rock-salt ZrC (Fm-3m)
functional: DFT-PBEsol
density of states within about 0.2 eV of the Fermi level: 0.153 states/eV per atom
mean Fermi velocity: 5.573 10⁵ m/s
elastic constant C12: 105.9 GPa
elastic constant C44: 154.2 GPa
experiment: C12 = 98.7 GPa (single crystal, 298 K, carbon-deficient, ZrC0.89 to ZrC0.94), C44 = 159.3 GPa (single crystal, 298 K, carbon-deficient, ZrC0.89 to ZrC0.94)

iron(II) iodide, two-dimensional (2D) nanosheet, uniaxial ε = +2% along the shortest lattice translation
functional: DFT-PBEsol
density of states within about 0.2 eV of the Fermi level: 1.152 states/eV per atom
spin polarisation near the Fermi level: -98.37 %
largest spin moment on one atom: 3.364 μB
energy relative to the unstrained cell: 1.953 meV/atom
uniaxial stress, positive in tension: 0.677 N/m

hafnium zirconium vanadium nitride (HfZrVN3) (P3m1), +2.25% [11-20]/[0001] shear strain
functional: DFT (LDA)
remark: doubtful
density of states within about 0.2 eV of the Fermi level: 0.498 states/eV per atom

ZnCdAl (P4mm), -3% uniaxial strain along [110], other dimensions held
functional: PBE+D3(BJ)
density of states within about 0.2 eV of the Fermi level: 0.274 states/eV per atom
mean Fermi velocity: 10.32 10⁵ m/s
energy relative to the unstrained cell: 6.323 meV/atom
uniaxial stress, positive in tension: -3.878 GPa

W-Re compound W3Re (Immm)
functional: DFT (r2SCAN)
density of states within about 0.2 eV of the Fermi level: 0.586 states/eV per atom
mean Fermi velocity: 6.466 10⁵ m/s

indium gallium antimonide (InGaSb2) (Cm)
functional: DFT (r2SCAN)
density of states within about 0.2 eV of the Fermi level: 0.382 states/eV per atom

cuprous aluminate (P4mm)
functional: DFT-PBE
density of states within about 0.2 eV of the Fermi level: 0.289 states/eV per atom
mean Fermi velocity: 1.735 10⁵ m/s

dhcp Pd (P63/mmc), +1% biaxial strain in the (0001) plane
functional: DFT (r2SCAN)
density of states within about 0.2 eV of the Fermi level: 2.196 states/eV per atom
mean Fermi velocity: 2.213 10⁵ m/s

hafnium niobium molybdenum nitride (Hf2NbMoN4) (P3m1), (0001) in-plane biaxial strain of +0.8%
functional: DFT (r2SCAN)
density of states within about 0.2 eV of the Fermi level: 0.507 states/eV per atom

rhodium metal
functional: DFT-PBEsol
density of states within about 0.2 eV of the Fermi level: 1.263 states/eV per atom
mean Fermi velocity: 6.238 10⁵ m/s
shear modulus (Hill average): 175.4 GPa
Young's modulus (Hill average): 439.7 GPa
elastic constant C11: 471.6 GPa
elastic constant C12: 209.6 GPa
experiment: shear modulus = 147 GPa (fcc), Young's modulus = 379 GPa (293 K, low reliability), C11 = 413 GPa (fcc, 300 K), C12 = 194 GPa (single crystal)

Mn-Fe-Ni compound MnFeNi (P3m1), +5.4% [0001]/[1-100] shear strain
functional: DFT-PBEsol
density of states within about 0.2 eV of the Fermi level: 1.272 states/eV per atom
mean Fermi velocity: 2.812 10⁵ m/s
energy relative to the unstrained cell: 11.63 meV/atom
shear stress: 6.897 GPa

ZrCuPb (P63/mmc), +2.4% biaxial strain in the (0001) plane, other dimensions held
functional: PW91
density of states within about 0.2 eV of the Fermi level: 0.434 states/eV per atom
energy relative to the unstrained cell: 16.07 meV/atom
mean in-plane stress, positive in tension: 4.798 GPa

rock-salt niobium nitride
functional: WC
density of states within about 0.2 eV of the Fermi level: 0.477 states/eV per atom
mean Fermi velocity: 8.562 10⁵ m/s

manganese gallium aluminum carbide (Mn4GaAlC4) (C2/m)
functional: DFT-PBE
remark: not the ground state
density of states within about 0.2 eV of the Fermi level: 0.663 states/eV per atom
spin polarisation near the Fermi level: -48.16 %
largest spin moment on one atom: 2.322 μB

Cu-Sn-Al compound CuSnAl (Fmmm)
functional: DFT-PBEsol
density of states within about 0.2 eV of the Fermi level: 0.378 states/eV per atom

cobalt iron selenide (CoFeSe2) (P-4m2)
functional: DFT (LDA)
density of states within about 0.2 eV of the Fermi level: 0.487 states/eV per atom
mean Fermi velocity: 3.466 10⁵ m/s